Task: estimate the r²SCAN+rVV10 result for a C atom (in a molecule with no bond to the surface; bonded to H, 2 C and Hf; one of 5 alike) of intact adsorbed HfCp(NMe2)3 on a-SiO2 (4.1 OH/nm²) (coverage 0.69 × 10¹⁴ cm⁻²) (remark: one small patch, and a learned potential made the glass; the surface is metastable, as it has a lower form; at best metastable, as a reacted form is lower).
Answer: bonded C–H distance 1.08 Å, shortest C–C bond length 1.41 Å, longest C–C bond length 1.42 Å, bonded C–Hf distance 2.51 Å and height z (z = 0 at the top heavy atom of the adsorbate-free surface) 4.1 Å

Task: estimate the r2SCAN result for a complex of hydrogen in an interstitial position and carbon in an interstitial position in diamond cubic Si (charge state +1, Cs symmetry).
Answer: C-H bond distance at the defect in the 64-site cell with one k-point 1.097 Å and net μ_spin 0 μB

Task: estimate the r²SCAN+rVV10 result for a C atom (in CHO2; bonded to H and 2 O) of reacted HCOOH (split into CHO2 (on Hf) and H (on O)) on pristine monoclinic HfO2(-111) (coverage 0.76 × 10¹⁴ cm⁻²) (remark: other products may be lower).
Answer: bonded C–H distance 1.10 Å, minimum bond distance r_min(C–O) 1.25 Å, length of the longest carbon–oxygen bond 1.26 Å and height z (z = 0 at the top heavy atom of the adsorbate-free surface) 1.4 Å

Task: estimate the r²SCAN+rVV10 result for a C atom (bonded to 3 H and Si; one of 3 alike) of intact adsorbed SiMe3(NMe2) on bare Ru(0001) (coverage 0.99 per nm²).
Answer: bonded C–H distance 1.09 Å, bonded C–Si distance 1.88 Å and height z (z = 0 at the top heavy atom of the adsorbate-free surface) 5.2 Å

Task: estimate the r²SCAN+rVV10 result for a C atom (in C2H5S; bonded to 2 H, C and S) of reacted EtSH (split into C2H5S (on Mo) and H (on Mo)) on Mo(110)-(2×1)-O (θ = 1/2, 3-fold hollow sites) (coverage 0.89 × 10¹⁴ cm⁻²) (remark: other products may be lower).
Answer: bonded C–H distance 1.09 Å, bond length d(C-C) 1.51 Å, bonded C–S distance 1.85 Å and height z (z = 0 at the top heavy atom of the adsorbate-free surface) 2.4 Å